With rev-vdW-DF2, we obtain for the reaction Ir(EtCp)(chd)* → Ir(cyclo[CH2CHCHCHCHCH])(EtCp)* + H* on Ir(111) precovered with 5.0 O per nm² (1.61 nm² cell, chd: 1,3-cyclohexadiene) (remark: this method missed its lab check on clean surfaces' barriers; an adsorbed state may be short-lived) an activation barrier from the adsorbed reactant of 0.50 eV.
Calculations on the reaction RhF6* → RhF5* + F* on Rh(111) precovered with 6.0 NH per nm² (1.01 nm² cell) with rev-vdW-DF2 (remark: this method missed its lab check on clean surfaces' barriers; the layer rearranges into a higher form than its reference, and a lower one may exist) yield an activation barrier from the adsorbed reactant of 0.67 eV.
Calculations on the reaction Al(C2H5)(EtCp)* → Al(EtCp)* + C2H5* on Al-terminated NiAl(100) with RPBE//rev-vdW-DF2 (remark: an adsorbate's ring lies on the surface, and has nearly left its metal; the saddle is mainly another motion than the bond's breaking) yield an activation barrier from the adsorbed reactant of 0.85 eV.
With RPBE//rev-vdW-DF2, we obtain for the reaction MoH2Cp2* → MoH2(Cp)* + (Cp)* on Mo(110) precovered with 1.7 (Cp) per nm² (1.75 nm² cell) (remark: an adsorbate's ring lies on the surface, and has nearly left its metal) an activation barrier from the adsorbed reactant of 0.20 eV.
Calculations on the reaction Ru(dmpd)2* → Ru(dmpd)* + dmpd* on Ru(0001) precovered with 5.0 H per nm² (1.59 nm² cell, dmpd: 2,4-dimethylpentadienyl) with optB88-vdW//rev-vdW-DF2 (remark: the same calculation in rev-vdW-DF2 missed its lab check on clean surfaces' barriers; the barrier may be far too high, as the path may not begin at the reactant's lowest pose; the search may have missed a lower arrangement of the layer; DFT didn't follow the whole path; the saddle is mainly another motion than the bond's breaking) yield an activation barrier from the adsorbed reactant of 0.85 eV.
Calculations on Al(C2H5)Cl2* → Al(C2H5)Cl* + Cl* over the clean Al-terminated D023-ZrAl3(110) surface with rev-vdW-DF2 (remark: this method missed its lab check) yield an activation barrier from the adsorbed reactant of 0.12 eV and an energy of the transition state relative to the gas-phase reactant of -1.89 eV.
With rev-vdW-DF2, we obtain for the reaction SiHCl* → SiH* + Cl* on Ni/Si-terminated NiSi(010) (axes b < a < c) (remark: this method missed its lab check; the saddle is mainly another motion than the bond's breaking) an activation barrier from the adsorbed reactant of 0.45 eV.
With RPBE//rev-vdW-DF2, we obtain for the dissociation of adsorbed CH3F into adsorbed CH3 and F on Si/Ti-terminated C54 TiSi2(131) (a < b < c setting) (remark: a structure isn't fully relaxed) an activation barrier from the adsorbed reactant of 0.45 eV and an energy of the transition state relative to the gas-phase reactant of 0.10 eV.